Calculated properties

Crystal; Symmetry; Functional; Formation energy from the elements [eV atom⁻¹]
Co2PtRh; I-4m2, No. 119; PBEsol; 0.01